Calculated properties

Formula; Symmetry; Method; Result
YSc2Sn; Cmcm; r2SCAN; "nearest-neighbour bond length d(Sc–Sn) 3.09 angstrom; nearest-neighbour bond length d(Y–Sn) 3.20 angstrom"
Rh2Sr3; No. 65; r2SCAN; "Rh–Rh nearest-neighbor distance 2.45 angstrom; nearest-neighbour bond length d(Sr–Rh) 3.03 angstrom"
Sr8Ga3; P-1; r2SCAN; nearest-neighbour bond length d(Sr–Ga) 3.24 angstrom
FrGdS3Zn; No. 63; r2SCAN+rVV10; "nearest-neighbour bond length d(Zn–S) 2.30 angstrom; nearest-neighbour bond length d(Gd–S) 2.76 angstrom; nearest-neighbour bond length d(Fr–S) 3.58 angstrom"
Cl6MgMoRb; No. 149; r2SCAN+U+rVV10; "nearest-neighbour bond length d(Mo–Cl) 2.47 angstrom; nearest-neighbour bond length d(Mg–Cl) 2.50 angstrom; nearest-neighbour bond length d(Rb–Cl) 3.23 angstrom"
CaMnO3; R-3; r2SCAN+U; "nearest-neighbour bond length d(Mn–O) 1.92 angstrom; nearest-neighbour bond length d(Ca–O) 2.23 angstrom"
Al2CaO8Si2; No. 165; r2SCAN; "nearest-neighbour bond length d(Si–O) 1.58 angstrom; nearest-neighbour bond length d(Al–O) 1.70 angstrom; nearest-neighbour bond length d(Ca–O) 2.42 angstrom"
C9H11CdClN6O; No. 2; r2SCAN+rVV10; "nearest-neighbour bond length d(C–H) 1.08 angstrom; nearest-neighbour bond length d(C–O) 1.24 angstrom; N–N nearest-neighbor distance 1.32 angstrom; nearest-neighbour bond length d(C–N) 1.33 angstrom; nearest-neighbour bond length d(Cd–O) 2.31 angstrom; nearest-neighbour bond length d(Cd–Cl) 2.50 angstrom"